Computed values

A neutral vacancy on the In sublattice in ordered In0.8Ga0.2As (#82) (40-atom cell) was studied in DFT (PBEsol), where its computed gap between filled and empty levels equals 0.000 eV. the Ge1 La2 S5(100) surface (#55) (11.6 Å film) was studied in r2SCAN meta-GGA, where its surface energy equals 0.52 J/m².